{"formula": "orthorhombic LuAlTa2O8", "sg": "Cmmm, No. 65", "xc": "WC", "electron effective mass m* [mₑ]": 1.20}